DFT results

formula, system, theory, remark, result
bare Cu(110), "ordered monolayer of the thiol C18H38S (R-SH → RS* + ½ H2, R = octadecyl), 3.72 molecules per nm², 1 per cell", rev-vdW-DF2, this kind of calculation missed its lab check; without the metal adatoms that real thiolates bind; such changes were mostly too negative; a thicker slab binds a little more weakly, change in work function after coating (Δφ) -0.68 eV
"bare tetragonal SrTiO3(001), SrO-ended", "ordered monolayer of the carboxylic acid C7H6O2 (R-COOH → RCOO* + H*, R = phenyl, H* on a surface anion), 4.95 molecules per nm², 3 per cell", r2SCAN+rVV10 on rev-vdW-DF2 geometries, this kind of calculation missed its lab check; such changes were mostly too negative, WF shift vs. uncoated substrate (flat-band vacuum-level step) 1.80 eV
unmodified NiAl (110) surface, "ordered monolayer of the phosphonic acid C6H7O3P (R-PO(OH)2 → RPO3H* + ½ H2, R = phenyl), 4.33 molecules per square nanometre, with 2 in the computational cell", BEEF-vdW on rev-vdW-DF2 geometries, this kind of calculation missed its lab check; such changes were mostly too negative, change in work function after coating (Δφ) -1.94 eV
bare Rh(111) surface, "ordered monolayer of the alkyne C10H18 (R-C≡CH → RCC* + ½ H2, R = octyl), 4.02 molecules per square nanometre, with 1 in the computational cell", optB88-vdW on rev-vdW-DF2 geometries, this kind of calculation missed its lab check; such changes were mostly too negative; noisy by about 0.05 eV, change in work function after coating (Δφ) -1.45 eV